Within r²SCAN+U+rVV10, BiCrO4 (P2/c) is found to have a bulk modulus of 73 GPa. Within r²SCAN shifted to the HSE06 gap, orthorhombic AsRhTe (Pca2_1) is found to have a refractive index at long wavelengths of 4.46, an electronic permittivity of 19.9, a refractive index at 589 nm of 5.82, a birefringence at long wavelengths of 0.071, a birefringence at 589 nm of 0.313 and an onset of direct absorption at 1 per μm of 1.39 eV. Within r²SCAN, monoclinic F7Fr2Th (C2/c) is found to have a field gradient Vzz (Fr) of -14.9 ×10²¹ V/m², a field gradient's asymmetry (Fr) of 0.55, a field gradient Vzz (Th) of 13.9 ×10²¹ V/m², a field gradient's asymmetry (Th) of 0.18, a quadrupole coupling size (Th) of 1049 MHz and a highest NQR line (Th) of 313 MHz. orthorhombic As2Ga2K2O7 (Imm2) was studied in r²SCAN, where its nearest neighbours (As–O) equals 1.76 Å, its nearest neighbours (Ga–O) equals 1.81 Å and its nearest neighbours (K–O) equals 2.74 Å. KSbO3-type Bi3O11Ru3 was studied in r²SCAN, where its density equals 9.10 g/cm³. Measurements on Bi3O11Ru3 (Pn-3) find a density of 8.8 g/cm³ (Bi3GaSb2O11 type, directly measured, not X-ray density). Within r²SCAN, orthorhombic CeNiSn2 (Cmcm) is found to have an electrons per atom (filled shells, Sn 5s) of 1.4, a band centre from the Fermi level (filled shells, Sn 5s) of -7.83 eV, an electrons per atom (filled shells, Sn 5p) of 2.8 and a band centre from the Fermi level (filled shells, Sn 5p) of -2.97 eV. Within r²SCAN+rVV10, the 119Sn Mössbauer spectrum of KNa2Sn2Cl7 (Imm2) is found to have an isomer shift against CaSnO3 or SnO2 (Sn) of 4.05 mm/s, a quadrupole splitting (Sn) of 0.67 mm/s, a field gradient Vzz (Sn) of -8.14 ×10²¹ V/m² and a field gradient's asymmetry (Sn) of 0.02. monoclinic Br8CrNa3Rb3 (C2/m) was studied in r²SCAN+U+rVV10, where its hole mass (at 2° from a) equals 4.1 m_e, its hole mass (along b) equals 14 m_e and its hole mass (at 2° from the normal to the ab plane) equals 47 m_e. Within r²SCAN, orthorhombic Cd2Cl7Na3 (Cmc2_1) is found to have an electron density of states mass of 0.49 m_e, an effective density of conduction states at 300 K of 8.7e+18 per cm³, a distance to the next conduction band of 0.90 eV, a hole mass of 6.5 m_e, a hole density of states mass of 11 m_e and an effective density of valence states at 300 K of 9.7e+20 per cm³. rhombohedral F6MnSn (R-3) was studied in r²SCAN+U, where its electrons per atom (filled shells, Mn 3d) equals 5.1, its band centre from the valence band top (filled shells, Mn 3d) equals -1.51 eV, its electrons per atom (filled shells, Sn 5s) equals 0.5, its band centre from the valence band top (filled shells, Sn 5s) equals -8.21 eV, its electrons per atom (filled shells, Sn 5p) equals 0.6 and its band centre from the valence band top (filled shells, Sn 5p) equals -5.76 eV. tetragonal AlCu2GaLa (I-4m2) was studied in r²SCAN, where its electrons per atom (filled shells, Ga 4s) equals 1.2, its band centre from the Fermi level (filled shells, Ga 4s) equals -6.36 eV, its electrons per atom (filled shells, Ga 4p) equals 2.5, its band centre from the Fermi level (filled shells, Ga 4p) equals -2.84 eV, its electrons per atom (filled shells, Al 3p) equals 2.3 and its band centre from the Fermi level (filled shells, Al 3p) equals -2.96 eV. rhombohedral Ba4Se6Zr (R-3c) was studied in r²SCAN+rVV10, where its calculated band gap equals 1.81 eV. BaLaAlO4 (P212121) was studied in r²SCAN shifted to the HSE06 gap, where its refractive index at 589 nm (along a) equals 1.91, its refractive index at 589 nm (along b) equals 1.95 and its refractive index at 589 nm (along c) equals 1.93. Within r²SCAN+rVV10 shifted to the HSE06 gap, tetragonal Se5Tl4U (I4/m) is found to have a refractive index at 589 nm (across c) of 3.79 and a refractive index at 589 nm (along c) of 3.90. Within r²SCAN, orthorhombic NiPtZn2 (Pmmn) is found to have a calculated band gap of 0.00 eV. tetragonal Cu4PdPt4 (I4/mmm) was studied in r²SCAN, where its states at the Fermi level equals 0.57 per eV per atom.